Computed values

With PET-OMAD-S (machine-learned potential), we obtain for ordered PbSnSeTe0.5S0.5 (Cm) a volume per atom of 28 Å^3/atom.

Calculations on Rh2CaO6 (P-31m) with rev-vdW-DF2 yield a volume per atom of 13 Å^3/atom.